Computed values

Calculations on anatase-type ZrO2 (-3% (110) biaxial strain) with r2SCAN meta-GGA yield an energy relative to the unstrained structure of 14.66 meV atom⁻¹ and an average in-plane stress (tensile positive) of -5.484 GPa.